TASK run on monoclinic aluminum niobate (P2/c, no. 13), (001) surface, 7.3 Å film finished: IP = 6.72 eV
DFT (r2SCAN) run on monoclinic AsP₃ (Pm, no. 6), 2D sheet, 3 layers (remark: doubtful) finished: IP = 5.08 eV
DFT-PBEsol run on anatase (titanium dioxide), (110) surface, 4.0 Å film finished: IP = 6.02 eV; vs experiment: TiO2 (anatase, I41/amd): ionisation energy = 7.3 eV (valence band maximum relative to vacuum)
DFT-PBEsol run on MgSbSe2Br, (110) film, about 11 Å thick (on the ordered crystal's own axes), with Cl for the outermost Br finished: IP = 5.73 eV